- decomposition of chemisorbed or physisorbed SiCl2CH3 to surface-bound SiClCH3 and Cl on Co/Si-terminated CoSi2(110): RPBE//rev-vdW-DF2 activation barrier relative to the adsorbed reactant 0.23 eV